{"formula": "Pb4CdSe3Te2", "sg": "Cm", "xc": "PW91", "hole eff. mass (directional harmonic avg.) [m_0]": 0.292}